* amorphous InGaZnO4 with a low mass density of 4.75 g cm⁻³, O atom (bonded to 2 In, 1 Ga and 1 Zn; 2.51 Å from the defect) at interstitial H (charge -1; as H on metal; nearest metals In at 1.9 Å, In at 2.1 Å, In at 2.8 Å, In at 2.8 Å and Zn at 2.9 Å): r²SCAN (remark: not checked against measurements; a learned potential made the glass; the structure isn't a minimum in HSE06; usually not the lowest form at this charge; without the cell's charged background, about 0.2 eV higher per unit of positive charge; with the core hole its sign may differ) initial-state O 1s core-level shift (CLS) from the mean O binding energy in the defect-free film -0.07 eV, initial-state contribution to the O 1s binding energy shift, referenced to the same atom with no defect present -0.24 eV